compound; space group; theory; mean altermagnetic splitting in HSE06 [eV]
As1 Co1 Cu1 O5; No. 15; a study of an altermagnet's splitting in HSE06 (with r2SCAN's k-mesh correction); 0.063